## chlorine incorporated in place of oxygen in an amorphous oxide of In, Ga and Zn in the atomic ratio 4:1:1, on a fourfold-coordinated O site with In neighbors at 2.12, 2.15, 2.17 and 2.20 Å in the defect-free host
HSE results
remark: a learned potential made the glass; not checked against measurements; one site in one model; includes a lasting rearrangement of the glass
energy change on filling the oxygen vacancy from ½Cl2 (charge 0 before and +1 after, Fermi level at the conduction band edge, negative if favourable): -2.06 eV
energy change on filling the oxygen vacancy from ½Cl2 (charge +2 before and +1 after, Fermi level at the conduction band edge, negative if favourable): -0.77 eV

## O-site N in amorphous Ga-Zn mixed oxide ([Ga]:[Zn] = 2:1), averaged over sites
HSE06 (relaxed in HSE06) results
remark: a learned potential made the glass; not checked against measurements, and a related check on crystals missed
energy change on filling the oxygen vacancy from ½N2 (charge 0 before and -1 after, Fermi level at the conduction band edge, negative if favourable): -0.68 eV
energy change on filling the oxygen vacancy from ½N2 (charge +2 before and -1 after, Fermi level at the conduction band edge, negative if favourable): -1.71 eV

## Cl on O's site in amorphous InGaZnO4 (cooled at 270 K/ps), at an O site originally bonded to Zn at 1.87 Å, Zn at 1.98 Å, In at 2.08 Å, In at 2.22 Å
r²SCAN results
remark: a learned potential made the glass; not checked against measurements; one site in one model; includes a lasting rearrangement of the glass
energy change on filling the oxygen vacancy from ½Cl2 (charge 0 before and +1 after, Fermi level at the conduction band edge, negative if favourable): -3.45 eV
energy change on filling the oxygen vacancy from ½Cl2 (charge +2 before and +1 after, Fermi level at the conduction band edge, negative if favourable): -3.62 eV

## O-site N in amorphous Ga-Zn mixed oxide ([Ga]:[Zn] = 1:1), averaged over sites
HISS results
remark: a learned potential made the glass; not checked against measurements, and a related check on crystals missed
energy change on filling the oxygen vacancy from ½N2 (charge 0 before and -1 after, Fermi level at the conduction band edge, negative if favourable): -1.03 eV
energy change on filling the oxygen vacancy from ½N2 (charge +2 before and -1 after, Fermi level at the conduction band edge, negative if favourable): -2.95 eV